DFT-r2SCAN run on tetragonal CoPd₂Al₃ (space group P4/mmm) finished: R(450 nm) = 29 %, R(550 nm) = 37 %, R(633 nm) = 53 %, R(650 nm) = 57 %